Calculated properties

| Formula | Symmetry | Method | Remark | Highest-frequency Γ mode without LO–TO splitting [1/cm] |
|---|---|---|---|---|
| Cu3ZnAl2 | Imma | PET-OMAD-S (machine-learned potential) | without LO-TO splitting | 338 |
| Li2PdBr6 | P-31m | SevenNet-l3i5+D3(BJ) (machine-learned potential) | without LO-TO splitting | 276 |
| Rh3Zn2Al | Cmmm | DFT-PBEsol | without LO-TO splitting | 330 |
| AlF6LiRb2 | P-3m1 | DFT-PBEsol | without LO-TO splitting | 686 |
| Br2Cl4Rb2Zr | I4/m | PET-MAD-S 1.6+D3(BJ) (machine-learned potential) | without LO-TO splitting | 311 |
| In3LaSc2 | P4/mmm | MACE-MPA-0 (machine-learned potential) | without LO-TO splitting | 173 |
| CoSi2WZr | I-4m2 | DFT-PBEsol | without LO-TO splitting | 518 |
| AlCr4Te8 | F-43m | MACE-MPA-0 (machine-learned potential) | without LO-TO splitting | 264 |
| ordered In0.6Ga0.4P0.8Sb0.2 | Cm | MACE-MPA-0 (machine-learned potential) | without LO-TO splitting | 336 |
| BaSI | C2/m | DFT-PBEsol | without LO-TO splitting | 490 |
| CsLaTe2 | R-3m | DFT-PBEsol | without LO-TO splitting | 140 |
| Hf2N4Zr3 | P-3m1 | DFT-PBEsol | without LO-TO splitting | 524 |
| Mg2RuSn | P63/mmc | DFT-PBEsol | without LO-TO splitting | 290 |
| PtY3Zn2 | P-3m1 | PET-OMAD-S (machine-learned potential) | without LO-TO splitting | 174 |
| La3RuSn | P21/m | MACE-MPA-0 (machine-learned potential) | without LO-TO splitting | 147 |
| AuBrCa2O2 | R-3m | MACE-MPA-0 (machine-learned potential) | without LO-TO splitting | 495 |
| Co2Rh7 | P-31m | DFT-PBEsol | not the ground state; without LO-TO splitting | 258 |
| Pd3S8V2 | P-3m1 | rVV10 | without LO-TO splitting | 550 |
| Ag2BaY | P4/mmm | DFT-PBEsol | without LO-TO splitting | 135 |
| ordered Sr0.5Ca0.5AuSn | P-3m1 | PET-OMat-S (machine-learned potential) | without LO-TO splitting | 193 |
| AlCOY | P63mc | MACE-MPA-0 (machine-learned potential) | without LO-TO splitting | 659 |
| Ga2YZn2 | P4/nmm | DFT-PBEsol | without LO-TO splitting | 267 |
| Al4Cr | I4/m | DFT-r2SCAN | doubtful: it relaxed to a cell whose proportions differ from the given one's by over 8%; without LO-TO splitting | 349 |
| AgFrS | Cmcm | DFT-PBEsol | without LO-TO splitting | 336 |
| Cu4Ti | I4/m | EAM (force field) | without LO-TO splitting | 283 |
| AuNiPt4 | P4/mmm | PET-OMat-S (machine-learned potential) | without LO-TO splitting | 232 |
| Fe9Pd2Pt | P-3m1 | MACE-MPA-0 (machine-learned potential) | without LO-TO splitting | 211 |
| O6ScTaZr | P42nm | DFT-PBEsol | without LO-TO splitting | 817 |
| Ga3PtSr | Cmcm | DFT-PBEsol | without LO-TO splitting | 225 |
| Ag4Al | I4/m | DFT (LDA) | without LO-TO splitting | 215 |
| Rh2W | I41/amd | PET-MAD-S 1.6 (machine-learned potential) | without LO-TO splitting | 232 |
| Ag3Cu2 | I4/mmm | DFT-PBEsol | without LO-TO splitting | 221 |